| Compound | Symmetry | System | Theory | Longest distance from O to its first shell of neighbours [Å] | Mean transverse strain [%] |
|---|---|---|---|---|---|
| Hf3 O8 Zr1 | Pmm2 | +2% [010] uniaxial strain | PBE | 2.098 | -0.650 |